Simulation summary

Ni2MnV3(PO4)6 (space group P1) / r2SCAN+U / effective hole mass along a direction tilted 14° from the c axis 7.3 m₀ / m*h (18° off [10−1]) 30 m₀